First-principles data

* BaLaAlTe₄(011) surface (space group P2₁/m), Te-terminated, with Ba, Te and Te beneath, from the bulk band edges: r2SCAN+rVV10 VBM depth below vacuum 4.38 eV
* LaCu₇O₁₂(100) surface (space group Im3̄), terminated by 2 O, with 2 O and 4 Cu beneath, from the bulk band edges: r2SCAN VBM depth below vacuum 6.83 eV
* cubic AlP(100) surface, terminated by half a plane of Al, with P beneath, from the bulk band edges: r2SCAN VBM depth below vacuum 5.72 eV
* Bi₁₃O₂₀(100) surface (space group I23), terminated by 2 O, with 4 Bi beneath, from the bulk band edges: r2SCAN VBM depth below vacuum 4.96 eV
* Sr₂PdIrO₆(100) surface (space group C2/m), Sr-terminated, with O beneath, from the bulk band edges: r2SCAN (remark: The ionisation energy lies outside the usual range, so it may be wrong) VBM depth below vacuum 1.57 eV
* Sr₂SiO₃Cl₂(110) surface (space group I4/m), terminated by half a plane of Cl, with 2 O beneath, from the bulk band edges: r2SCAN VBM depth below vacuum 7.62 eV
* GeNTe(001) surface (space group C2/m), N-terminated, with N beneath, from the bulk band edges: HSE06 VBM depth below vacuum 4.13 eV
* Sr4SnSe5 (space group I4), (110) surface, ending in SrSe over SrSe, SrSe and SrSe, from the bulk band edges: HSE06 VBM depth below vacuum 4.30 eV